Computed values

r2SCAN+U predicts that Li6Mn3Sn5O16 (Pc) (gap: HSE06, wavelength: 589, thickness: 500) has a computed Kane energy parameter of the lowest vertical band-to-band transition of 0.00 eV.

r2SCAN+U+rVV10 predicts that MnCrBr4 (P21212) has a current spin polarization along the optimal direction of 0.0 %, a largest altermagnetic band splitting of 0.00 eV, a mean altermagnetic spin-splitting energy ⟨ΔE⟩ of 0.000 eV and an E(lowest non-altermagnetic order) − E(lowest altermagnetic order) of -11.2 meV per magnetic atom.